Calculated properties

Q: What does ωB97X-D3(BJ) give for gaseous W(CO)5(py)⁺ (doublet, cation of: pentacarbonyl(pyridine)tungsten)?
A: The largest C-W-N angle is 180 degrees.